DFT results

cubic Ni$_7$Ru in Fm$\bar{3}$m, No. 225 | r²SCAN | V/N 11 Å³/atom
Pd3S2 in R32, (01-12) surface | RPBE | surface energy per unit area 0.3 J/m2